Calculated properties

In experiments on bulk MgO (rock-salt, Fm-3m), the band gap is 7.8 eV (approximate). We ran HSE03 on the (11-20) surface of MgO (P63mc) (8.1 Å film) and found that its computed min. direct gap is 4.207 eV.
We ran HSEsol on a Ca2WO5(0 0 1) slab (#5) (21.5 Å thick film) and found that its computed min. direct gap is 5.165 eV.
We ran HISS on a Cd4S3Se(0 1 0) slab (#31) (14.4 Å thick film) and found that its computed min. direct gap is 2.541 eV.
We ran HSEsol on LiSn3BiTe5 (#160) and found that its computed min. direct gap is 0.510 eV.
We ran HSE06 on Ga2BiSbO8 (#65) and found that its computed min. direct gap is 1.644 eV and its directionally averaged hole effective mass (harmonic mean) is 1.372 mₑ.
When the (110) surface of NaTaN2 (I-42d) (15.0 Å film) is calculated with HSE06, the computed min. direct gap is 2.129 eV.
We ran HSE06 on a Pb3TeO4I2(0 1 0) slab (#38) (11.4 Å thick film) and found that its computed min. direct gap is 3.016 eV.
When a two-dimensional structure of lithium hafnium chloride (#148) (3-layer stack) is calculated with HISS, the computed min. direct gap is 6.436 eV.